NbTaN2 in Imm2
functional: SevenNet-l3i5+D3(BJ) (machine-learned potential)
shear modulus (VRH average): 160.8 GPa
E_Hill: 407.9 GPa
Poisson's ratio from the Hill-averaged bulk and shear moduli: 0.268
polycrystalline longitudinal sound velocity: 6.589 km/s
polycrystalline transverse sound velocity: 3.709 km/s
θ_D^el: 557.2 K

Sn3Si5 in R3m
functional: PET-OMat-S (machine-learned potential)
shear modulus (VRH average): 38.05 GPa
E_Hill: 93.96 GPa
c11: 113.7 GPa
c12: 34.87 GPa
c13: 26.81 GPa
c33: 127.4 GPa